crystal	symmetry	case	method	remark	result
SrLaMgTaO6	Pc	-	DFT-r2SCAN	signs depend on the cell's orientation	piezoelectric stress coefficient (e31) 0.04 C/m²; piezoelectric stress coefficient (e32) -0.13 C/m²; piezoelectric stress coefficient (e33) -0.19 C/m²; piezoelectric stress coefficient (e35) -0.04 C/m²
Ca4GeP4	#137	-	r²SCAN with spin–orbit coupling	The undoped crystal's own electrons and holes change the coefficient by 10 μV/K or more up to 10¹⁹ per cm³ at 600 K and up to 10²⁰ at 900 K, and the second set's often at heavier doping and lower temperature too. Those values, of which some even have their sign reversed, hang on the gap, and on giving electrons and holes the same relaxation time. r2SCAN usually makes a gap too narrow. HSE06 gives these bands a gap of 0.79 eV	undoped Seebeck coefficient (300 K) -223 μV/K; undoped Seebeck coefficient (600 K) -121 μV/K; undoped Seebeck coefficient (900 K) -102 μV/K
yttrium silver selenide YAgSe2	#113	conduction electrons	HSE06 with spin–orbit coupling	-	Seebeck coefficient at 300 K (doping 1e+18 per cm³) -375 μV/K; Seebeck coefficient at 300 K (doping 1e+19 per cm³) -188 μV/K; Seebeck coefficient at 300 K (doping 1e+20 per cm³) -64 μV/K; Seebeck coefficient at 300 K (doping 1e+21 per cm³) -48 μV/K
SiTeS	#14	-	DFT-HSE06	-	electronic permittivity 5.47; refractive index 2.34; birefringence 0.377; reflectance below the gap 0.161; electronic polarisability 12.5 Å³ per formula unit
MgGa2Se2S2	#166	-	r²SCAN+rVV10	-	highest phonon frequency 461 cm-1; mean phonon frequency 201 cm-1; Debye temperature of the mean phonon frequency 387 K; widest phonon gap 58 cm-1; zero point energy 37.5 meV/atom; isochoric specific heat at 298 K 0.412 J/(g K)
KGaCl4	Pnna	-	r²SCAN and r²SCAN+rVV10	-	static dielectric constant 4.5
SrRh2Ge2	I4/mmm	-	DFT-r2SCAN	-	phonon energy below which half of the resistivity at 77 K lies 12 meV
Ca2BiScO6	P21/c	electrons	HSE06 with spin–orbit coupling	-	Seebeck coefficient at 900 K (doping 1e+18 per cm³) -676 μV/K; Seebeck coefficient at 900 K (doping 1e+19 per cm³) -478 μV/K; Seebeck coefficient at 900 K (doping 1e+20 per cm³) -290 μV/K; Seebeck coefficient at 900 K (doping 1e+21 per cm³) -134 μV/K
1T-SnSeS	-	-	r²SCAN with spin–orbit coupling	The undoped crystal's own electrons and holes change the coefficient by 10 μV/K or more up to 10¹⁸ per cm³ at 900 K, and the second set's often at heavier doping and lower temperature too. Those values hang on the gap, and on giving electrons and holes the same relaxation time. r2SCAN usually makes a gap too narrow. HSE06 gives these bands a gap of 1.48 eV	undoped conductivity over relaxation time (600 K) 0.00034 ×10¹⁸ per Ω m s; undoped conductivity over relaxation time (900 K) 0.024 ×10¹⁸ per Ω m s
cadmium zinc oxide Cd4ZnO5	#160	-	DFT-r2SCAN	-	mean phonon frequency 264 cm-1; Debye temperature of the mean phonon frequency 506 K; widest phonon gap 54 cm-1; zero point energy 49.1 meV/atom; isochoric specific heat at 298 K 0.354 J/(g K)
Ag4SiO4	#86	T = 300 K	DFT-r2SCAN	-	cubic forces at classical thermal displacements percent of harmonic 19; four phonon percent of heat carrying phonons scattering 24; tunnelling percent of conductivity 28
titanium selenide TiSe5	#63	holes	HSE06 with spin–orbit coupling	-	Seebeck coefficient at 600 K (doping 1e+18 per cm³) -18 μV/K; Seebeck coefficient at 600 K (doping 1e+19 per cm³) 97 μV/K; Seebeck coefficient at 600 K (doping 1e+20 per cm³) 73 μV/K
BaLaCuO2(BO3)	#100	-	r²SCAN and HSE06	signs depend on the cell's orientation	piezoelectric strain coefficient (d15) 4.8 pC/N; piezoelectric strain coefficient (d31) -1.2 pC/N; piezoelectric strain coefficient (d33) 8.9 pC/N
SrHCl	#129	-	DFT-r2SCAN	-	strongest Raman line 912 cm-1; strongest Raman line percent of area 36; strongest Raman line efficiency 44 ×10⁻⁹ per cm per sr; total Raman efficiency 130 ×10⁻⁹ per cm per sr; mean electronic permittivity 3.33
thallium fluoride TlF	#57	conduction electrons	HSE06 with spin–orbit coupling	-	Seebeck coefficient at 300 K (doping 1e+18 per cm³) -492 μV/K; Seebeck coefficient at 300 K (doping 1e+19 per cm³) -298 μV/K; Seebeck coefficient at 300 K (doping 1e+20 per cm³) -128 μV/K; Seebeck coefficient at 300 K (doping 1e+21 per cm³) -29 μV/K
InSbTe3	#160	conduction electrons	HSE06 with spin–orbit coupling	-	highest power factor over relaxation time (with a coefficient of at least 100 microvolt per K, 300 K) 19 ×10¹⁰ W/(m K² s)
BaCuZn2F8	P-1	-	r²SCAN and HSE06	-	static dielectric constant 7.0
yttrium molybdenum oxide Y6MoO12	#148	-	DFT-r2SCAN	-	band edge's slope at 300 K (valence edge at a fixed lattice) 0.60 meV/K; band edge's zero point shift (valence edge at a fixed lattice) 346 meV; band edge's shift at 300 K (valence edge at a fixed lattice) 455 meV
iron osmium oxide FeOsO4	#109	T = 600 K	r²SCAN+U	-	lattice thermal conductivity (a) 7.4 W/(m K); lattice thermal conductivity (b) 7.4 W/(m K); lattice thermal conductivity (c) 7.5 W/(m K)
cadmium zinc telluride CdZnTe2	#115	holes	HSE06 with spin–orbit coupling	-	Seebeck coefficient at 900 K (doping 1e+18 per cm³) 612 μV/K; Seebeck coefficient at 900 K (doping 1e+19 per cm³) 415 μV/K; Seebeck coefficient at 900 K (doping 1e+20 per cm³) 228 μV/K; Seebeck coefficient at 900 K (doping 1e+21 per cm³) 88 μV/K
rubidium manganese sulfide Rb2MnS2	#72	-	r²SCAN+rVV10 and HSE06	-	highest polar longitudinal frequency 319 cm-1
zinc gallium aluminum selenide ZnGaAlSe4	#82	conduction electrons	HSE06 with spin–orbit coupling	-	highest power factor over relaxation time (with a coefficient of at least 100 microvolt per K, 300 K) 1.8 ×10¹⁰ W/(m K² s); highest power factor over relaxation time (with a coefficient of at least 100 microvolt per K, 600 K) 4.8 ×10¹⁰ W/(m K² s)
C12H2AgCl2N4	#13	-	r²SCAN+rVV10	-	vibrational free energy (50 K) 141 meV/atom; vibrational free energy (100 K) 139 meV/atom; vibrational free energy (200 K) 130 meV/atom; vibrational free energy (298 K) 116 meV/atom; vibrational free energy (600 K) 46 meV/atom; vibrational free energy (1000 K) -91 meV/atom
gadolinium tin sulfide Gd2SnS5	#55	-	DFT-r2SCAN	without LO-TO splitting	highest zone-center phonon 341 cm⁻¹